Formula; Space group; System; Theory; Remark; Result
SnAl₃V₁₂; Fm3̄, cubic; -; hybrid DFT (HSE06); -; ΔEf -0.17 eV atom⁻¹
Ga₂In₂PSb₃; R3̄m, rhombohedral; neutral Inᵢ center, supercell of 32 atoms; DFT (LDA); -; density of states N(E) averaged over approximately EF ± 0.4 eV 0.433 states/eV per atom
Ga₂AgSe₄; P4̄2m, tetragonal; In_Ag center, 1 in every 4 substituted; vdW-DF3-opt2; doubtful: it includes the strain energy of another functional's geometry; substitution energy -1.61 eV
NaPSe3; C2/m; (010) surface, 11.5 Å film; GAM; -; conduction band minimum below the vacuum level 3.10 eV